Task: estimate the LDA result for Ta3WC4 (C2/m) (C2/m order with 46% unlike pairs).
Answer: density 15.23 g/cm³, mean distance to the nearest neighbour 2.164 Å, lattice constant a 10.75 Å, lattice constant b 6.222 Å, lattice constant c 5.362 Å and β of the conventional cell 109.6 °